Q: What does DFT-PBE give for Ta₈Co₃Ni (P422)?
A: The density of states within about 0.4 eV of the Fermi level is 0.930 states/eV per atom and the energy of mixing from Ta2Co and Ta2Ni in the I4/mcm structure is -4.093 meV/atom.

Q: What does DFT-PBEsol give for Cu₂As (P4/nmm)?
A: The density of states within about 0.4 eV of the Fermi level is 0.302 states/eV per atom.

Q: What does SCC-DFTB (tight binding) give for Ag (remark: doubtful: the k-mesh, or the interpolation on it, may be too coarse)?
A: The density of states within about 0.4 eV of the Fermi level is 0.362 states/eV per atom.

Task: estimate the r2SCAN+D3(BJ) result for As substituting for Se (site 7 of 7) in Zr2Pt3S3Se7 (P3m1) (4.76% As).
Answer: density of states within about 0.4 eV of the Fermi level 0.147 states/eV per atom

Task: estimate the DFT-PBEsol result for Ag substituting for Zn in Li2Pd4ZnSn (R-3m) (1 in 4).
Answer: density of states within about 0.4 eV of the Fermi level 0.358 states/eV per atom

Task: estimate the DFT-PBEsol result for neutral antisite Hf on the Ti sublattice in ordered Hf₀.₅Ti₀.₅Si₂ (P2₁/m) (24 atoms/cell).
Answer: density of states within about 0.4 eV of the Fermi level 0.256 states/eV per atom

Q: What does r2SCAN+SOC give for a neutral Cl vacancy defect in vacancy-ordered double perovskite Rb₂WCl₆ (36 atoms/cell) (remark: doubtful: the average over energy may be far from the value at the Fermi level itself, and can even change the other way)?
A: The density of states within about 0.4 eV of the Fermi level is 0.702 states/eV per atom.

Q: What does DFT-PBEsol give for substitutional Al on the Cd site in CdSiCTe (R3m) (1 out of 7)?
A: The density of states within about 0.4 eV of the Fermi level is 0.196 states/eV per atom.